Calculated properties

rev-vdW-DF2 predicts that the reaction Hf(N(CH3)2)4* + H* → Hf(N(CH3)2)3* + HN(CH3)2* on Hf/N-terminated HfN(100) (remark: the saddle is only one stage's, and another may be higher; DFT didn't follow the whole path) has a dTS(Hf-N), breaking bond of 2.26 Å, a N-H bond length in the transition state (forming bond) of 1.25 Å, an imaginary frequency of the transition state (magnitude, rigid slab) of 1144 cm^-1, a transition-state net Bader charge of the adsorbate of -0.54 e and a ZPE difference between transition state and initial state of 0.03 eV.